Calculated properties

- SrYO4 (Cm): TM (remark: doubtful: a missing or small moment may come from starting with too little spin, or none) density of states within about 0.2 eV of the Fermi energy 0.993 states/eV per atom
- Ba4H4At3I (#107): optB88-vdW C33 27.20 GPa, C44 17.88 GPa, polycrystalline Poisson's ratio ν (Hill average) 0.256, vL (polycrystal) 2.794 km/s, polycrystalline shear wave velocity 1.600 km/s, θD from the mean sound velocity 168.7 K